crystal & symmetry & case & experiment & method & remark & result \\
\hline
C14H18Br2N2Pd & P-1 & - & - & r2SCAN+D3(BJ) & doubtful & hole mass (harmonic mean over directions) 4.619 m_e \\
MgSn$_{2}$Br$_{6}$ & C2/m & - & - & HLE17 & - & hole mass (harmonic mean over directions) 1.454 m_e \\
zinc-blende BeS & F-43m & -1.5% biaxial strain in the (111) plane & - & optPBE-vdW & - & hole mass (harmonic mean over directions) 0.482 m_e; energy relative to the unstrained cell 4.889 meV/atom; mean in-plane stress, positive in tension -3.586 GPa \\
LuScGa$_{2}$O$_{6}$ & P$\bar{3}$ & - & - & r2SCAN meta-GGA & - & hole mass (harmonic mean over directions) 1.580 m_e \\
Ga$_{4}$AlInN$_{6}$ & R3 & - & - & DFT (PBEsol) & - & hole mass (harmonic mean over directions) 0.427 m_e; shear modulus (Hill average) 97.03 GPa; Young's modulus (Hill average) 246.6 GPa; elastic constant C11 321.7 GPa; elastic constant C12 124.4 GPa \\
Ba2Sc2O5 & P4/mmm & at 9 GPa & - & MS2 & doubtful & hole mass (harmonic mean over directions) 1.083 m_e \\
B4BiAsSb2 & Amm2 & - & - & r2SCAN meta-GGA & - & hole mass (harmonic mean over directions) 0.183 m_e \\
InSH & Pm & - & - & r2SCAN+D4 & - & hole mass (harmonic mean over directions) 2.543 m_e \\
AcLaTl$_{2}$Te$_{3}$Se & C2/m & +0.5% biaxial strain in the (001) plane & - & r2SCAN meta-GGA & - & hole mass (harmonic mean over directions) 0.320 m_e; energy relative to the unstrained cell 0.291 meV/atom; mean in-plane stress, positive in tension 0.245 GPa \\
La4SiGeBr4 & P2/m & +2.4% shear strain between [100] and [010] & - & rev-vdW-DF2 & doubtful: the gap is so narrow that the bands may be inverted & hole mass (harmonic mean over directions) 0.846 m_e \\
alpha-tungsten(VI) chloride & - & +2.25% shear strain between [1-100] and [11-20] & - & mTASK & doubtful & hole mass (harmonic mean over directions) 4.425 m_e \\
4H-SiC & P63mc & +1.2% shear strain between [1-100] and [0001] & unstrained SiC (4H, P63mc): hole mass 1 m_e (density-of-states) & r2SCAN meta-GGA & - & hole mass (harmonic mean over directions) 0.684 m_e; energy relative to the unstrained cell 0.803 meV/atom; shear stress 2.076 GPa \\
C$_{6}$H$_{10}$N$_{4}$O & P$\bar{1}$ & - & - & vdW-DF3-opt2 & doubtful & hole mass (harmonic mean over directions) 5.020 m_e \\
RbKCdO2 & I4mm & +1.5% biaxial strain in the (001) plane & - & DFT-LDA & - & hole mass (harmonic mean over directions) 2.195 m_e \\
C$_{10}$H$_{10}$Cl$_{2}$CdN$_{6}$O$_{2}$ & P$\bar{1}$ & -1.2% biaxial strain in the (001) plane & - & rVV10 & doubtful & hole mass (harmonic mean over directions) 2.584 m_e \\
ScPS$_{4}$ (scandium thiophosphate) & P$\bar{1}$ & - & - & rMS-RPBEl & - & hole mass (harmonic mean over directions) 1.264 m_e \\
MgZrO$_{3}$ (magnesium zirconium trioxide) & P4mm & - & - & r2SCAN+D3(BJ) & doubtful & hole mass (harmonic mean over directions) 1.525 m_e \\
C$_{10}$H$_{14}$N$_{4}$O$_{3}$ & P$\bar{1}$ & at 2 GPa & - & rVV10 & doubtful & hole mass (harmonic mean over directions) 6.586 m_e \\
Pb$_{3}$ZrTiSnO$_{9}$ & Cm & -1% biaxial strain in the (010) plane & - & r2SCAN meta-GGA & - & hole mass (harmonic mean over directions) 0.708 m_e; energy relative to the unstrained cell 2.134 meV/atom; mean in-plane stress, positive in tension -2.322 GPa \\
SiGe$_{3}$N$_{4}$O$_{2}$ & P1 & - & - & r2SCAN+rVV10 & doubtful & hole mass (harmonic mean over directions) 5.902 m_e \\
Ba$_{2}$LaNbO$_{6}$ & C2/m & +4.5% shear strain between [010] and [100] & - & DFT (PBEsol) & doubtful & hole mass (harmonic mean over directions) 2.026 m_e \\
HfSn$_{3}$O$_{8}$ & P2 & - & - & mBJ & doubtful & hole mass (harmonic mean over directions) 2.961 m_e \\
CdZnPbSe$_{4}$ & I$\bar{4}$ & - & - & DFT (PBEsol) & doubtful: the gap is so narrow that the bands may be inverted & hole mass (harmonic mean over directions) 0.132 m_e \\
Y$_{2}$SiMoO$_{8}$ & I$\bar{4}$ & - & - & mBJ & doubtful & hole mass (harmonic mean over directions) 4.472 m_e \\